Computed values

Al4C5HfZr (R3m), -2% (0001) biaxial strain by r2SCAN => a-axis length 3.261 angstrom, lattice constant c 41.22 angstrom, volumetric mass density 5.744 g/cm3, nearest-neighbor distance averaged over all atoms 2.060 angstrom, distance from carbon to the closest atom in its first coordination shell 1.913 angstrom, distance from carbon to the furthest atom in its first coordination sphere 2.356 angstrom
Ge3N8Si3 (P-6), +1% uniaxial deformation along [0001] by PBEsol => total (electronic + ionic) dielectric constant 9
CaCrF5 (C2/c) by PBE+U => largest atomic spin magnetic moment 2.900 Bohr magnetons
As3CMo2Nb2 (P3m1) by PBEsol => V/N 15 Å3/atom
CTaW (P3m1) by PET-OMAD-S (machine-learned potential) => lowest zone-center optical phonon frequency (negative if imaginary) 114.7 cm-1
HfO6Sr2Zr (P4/mmm) by AM05 => calculated direct band gap 3.704 eV
S7SeSn3Ti (P3m1), -0.8% uniaxial deformation along [1-100] by PBE+D3(BJ) => a-axis length 3.598 angstrom, lattice constant c 23.39 angstrom, volumetric mass density 4.459 g/cm3, nearest-neighbor distance averaged over all atoms 2.536 angstrom, distance from sulfur to the closest atom in its first coordination shell 2.422 angstrom, distance from sulfur to the furthest atom in its first coordination sphere 2.570 angstrom
tetragonal Si2W, biaxially strained by -3.6% in the (001) plane, cell otherwise fixed by WC => DOS near E_F (about ±0.2 eV) 0.092 states/eV per atom, elastic strain energy 66.87 meV/atom, mean in-plane stress (negative in compression) -24.00 GPa
MoSe4W (Pmma) by PBE+D3(BJ) (remark: doubtful) => total (electronic + ionic) dielectric constant 14
O6Pb2SnZr (Fm-3m) by LDA => calculated electronic band gap 2.4 eV
Ge3O8Si (C2), +1.6% (010) biaxial strain by PBE => total (electronic + ionic) dielectric constant 5
AlGa2InS6 (Cm) by LDA (remark: doubtful) => harmonic mean of the directional hole effective masses 1.416 m_0
N2VW (C2/c) by PBEsol => V/N 9 Å3/atom
Co3Ga2Mn3 (R-3m), +1.2% (0001) biaxial strain by PBE (remark: doubtful) => DOS near E_F (about ±0.2 eV) 0.646 states/eV per atom, near-E_F spin polarization 8.75 %, largest atomic spin magnetic moment 3.152 Bohr magnetons, elastic strain energy 3.651 meV/atom, mean in-plane stress (negative in compression) 3.971 GPa
Li2Nb2O7Sr (I4/mmm) by PBE => calculated direct band gap 2.002 eV
Fe2Si3 (P-4c2), +1.5% uniaxial strain along [100], other dimensions held by PBEsol => σ_uniaxial (tensile > 0) 4.404 GPa